DFT results

Compound	Symmetry	Method	Reflectivity for light of wavelength 450 nm [%]	Reflectivity for light of wavelength 550 nm [%]	Reflectivity for light of wavelength 633 nm [%]	Reflectivity for light of wavelength 650 nm [%]
Cu₂PtPd	Cmmm, #65	r2SCAN	55	59	66	66
Rh₃Sr₂Sb₂	C2/m, #12	r2SCAN	41	47	46	47